Computed values

GGA-PBEsol gives BaBe2As2 (space group I4/mmm) a formation enthalpy of -0.6 eV atom⁻¹.

GGA-PBEsol gives Ag2MgS4Si (space group I-42m, no. 121) a formation enthalpy of -0.7 eV atom⁻¹.